Computed values

When a surface Si atom (bonded to 3 Si, and to Hf of the adsorbate; 0.2 Å below the adsorbate-free surface's top heavy atom; one of 2 alike) beside reacted HfCl4 (split into Cl2Hf (on Si) and 2 × Cl (on Si)) on bare Si(100) p(2×2) surface with tilted dimers (surface concentration Γ = 0.85 nm⁻²) is calculated with HSE06 ΔSCF on r²SCAN+rVV10 geometries (remark: its lab check passed, but had no case like this; other products may be lower), the Si 2p3/2 binding energy (referenced to the vacuum level of the adsorbate-free surface, calibrated to one measured line) is 104.01 eV and the Si 2p3/2 core-level shift with respect to the substrate line is -0.28 eV. When a surface Si atom (bonded to 3 O, and to Si of the adsorbate; 1.7 Å below the adsorbate-free surface's top heavy atom) beside reacted SiH2 (turned into H3OSi (with OH from the slab, on Si)) on α-cristobalite SiO2(101) with 4.9 single silanols per nm² (coverage 0.61 per nm²) is calculated with PBEsol ΔSCF on r²SCAN+rVV10 geometries (remark: its lab check passed, but had no case like this; other products may be lower), the Si 2p3/2 binding energy (referenced to the vacuum level of the adsorbate-free surface, calibrated to one measured line) is 107.63 eV and the Si 2p3/2 core-level shift with respect to the substrate line is -0.77 eV. When a surface Si atom (bonded to 3 Co and Si, and to N of the adsorbate; 0.1 Å above the adsorbate-free surface's top heavy atom) beside reacted SiH2(NHtBu)2 (split into C8H21N2Si (on Co and Si) and H (on Co and Si)) on uncovered (111) face of CoSi2 with a terminal silicon–cobalt–silicon trilayer (surface concentration Γ = 0.91 nm⁻²) is calculated with r²SCAN ΔSCF on r²SCAN+rVV10 geometries (remark: its lab check passed, but had no case like this; other products may be lower), the binding energy Eb of the silicon 2p3/2 level with respect to the Fermi energy after calibration to one experimental line is 99.52 eV, the Si 2p3/2 core-level shift with respect to the substrate line is 0.13 eV, the Si 2p3/2 BE shift from the substrate line (initial-state part only) is 0.17 eV and the ΔBE_final(Si 2p3/2) vs. substrate peak is -0.04 eV. When a surface Si atom (bonded to 4 Ni and Si, and to Si of the adsorbate; 0.1 Å above the adsorbate-free surface's top heavy atom; one of 2 alike) beside reacted SiI4 (split into I2Si (on Ni and Si) and 2 × I (on Ni and Si)) on bare NiSi(010), in the setting Pnma, whose b is the shortest axis (coverage 0.89 per nm²) is calculated with PBEsol ΔSCF on r²SCAN+rVV10 geometries (remark: its lab check passed, but had no case like this; the thin slab distorts; the surface is metastable, as it has a lower form; other products may be lower), the binding energy Eb of the silicon 2p3/2 level with respect to the Fermi energy after calibration to one experimental line is 99.27 eV and the Si 2p3/2 core-level shift with respect to the substrate line is -0.50 eV.